{"compound": "gas-phase dissociative electron attachment e⁻ + SnH(OMe)2 → Sn(OMe)2⁻ + H", "method": "PBE0-D3(BJ)//ωB97X-D3(BJ)", "remark": "not checked against measurements", "0 K thermochemical threshold energy [eV]": 0.19}
{"compound": "the gas-phase dissociative electron attachment e⁻ + GeH2(NH2) → GeH(NH2)⁻ + H", "method": "CCSD(T)//ωB97X-D3(BJ)", "remark": "not checked against measurements", "0 K thermochemical threshold energy [eV]": 1.54}